Simulation summary

LaAgZnIn (space group F-43m, no. 216); DFT-r2SCAN; formation energy: -0.41 eV/atom
SrAg5 (space group F-43m, no. 216), same cell size and shape as CaAg5; DFT-r2SCAN; lowest optical phonon at the zone centre (negative if imaginary): 59.40 cm⁻¹
ZnHgS2 (space group Pmn2_1, no. 31), biaxial ε∥ = -1.5%, (001) plane; M06-2X; calculated smallest direct gap: 3.941 eV
AuInSe2 (space group C2, no. 5); evGW0@PBEsol; calculated smallest direct gap: 1.615 eV